Mg6Ag2Al (Immm) was studied in r2SCAN, where its volume-normalized absorption cross section of a small nanosphere in water (400–700 nm) equals 8.0 μm²/μm³ and its volume-normalized absorption cross section of a small nanosphere in water (700–1350 nm) equals 1.9 μm²/μm³.
SrSc2Se4 (Cmcm) was studied in r2SCAN+rVV10, where its average electron effective mass equals 0.58 m0.
Within r2SCAN+rVV10, C2H6F3NOSi (P2_1/c) is found to have a first-neighbor distance r(H–C) of 1.09 angstrom, a first-neighbor distance r(N–C) of 1.46 angstrom, a first-neighbor distance r(N–O) of 1.51 angstrom and a first-neighbor distance r(Si–F) of 1.59 angstrom.
Within r2SCAN+U+rVV10, HgCrCl2 (C2/m) is found to have an electron effective mass along a direction 8° from [001] of 6.8 m0 and a me* at 8° from the (100) plane normal of 9.9 m0.
Zn2Ge3O8 (P4_332) was studied in r2SCAN, where its size of the Ge NMR quadrupolar coupling CQ equals 16.2 MHz and its highest-frequency Ge NQR line equals 2.63 MHz.
Mg30SnVO32 (P4/mmm) was studied in r2SCAN+U, where its me* (∥ ab) equals 0.63 m0 and its electron effective mass along the c axis equals 0.61 m0.
B19 TiPd was studied in r2SCAN, where its calculated energy band gap equals 0.00 eV.
Within r2SCAN, La4AlSi3 (Pmm2) is found to have a n(Si 3p) per atom summed over filled states of 2.9 and a Si 3p-band center vs. EF (occupied states) of -2.48 eV.
Within r2SCAN+rVV10 shifted to the HSE06 gap, ScAlTe3 (Ama2) is found to have a calculated absorption onset relative to the band gap of 0.25 eV, an energy at which direct absorption first reaches 10 per micrometre of 2.25 eV, a direct absorption coefficient at 589 nm of 6.4 per μm and an ideal solar conversion efficiency of a 0.5 micron thick PV cell without phonon-assisted absorption of 24.0 %.
Measurements on RbZnBP2O8 (P-1) find a density of 3.304 g/cm³ (triclinic, calculated from X-ray cell). RbZnBP2O8 (P-1) was studied in r2SCAN, where its modulus of rigidity equals 18.6 GPa, its Young's modulus (Y) equals 47.5 GPa, its Poisson ratio (ν) equals 0.27, its volumetric mass density equals 3.30 g/cm3, its inverse volume compressibility equals 34.6 GPa and its universal anisotropy index A^U equals 2.8.
La5Ru2Sb (I4/mcm) was studied in r2SCAN, where its EFG tensor eigenvalue Vzz for Ru equals -2.12 ×10²¹ V/m², its EFG asymmetry (Ru) equals 0.43, its size of the Ru NMR quadrupolar coupling CQ equals 23.5 MHz, its highest-frequency Ru NQR line equals 6.82 MHz, its EFG tensor eigenvalue Vzz for Sb equals -0.92 ×10²¹ V/m² and its EFG asymmetry (Sb) equals 0.00.
MoTe2 (C2/m) was studied in r2SCAN+rVV10, where its total DOS at the Fermi energy calculated with SOC equals 0.21 per eV per atom.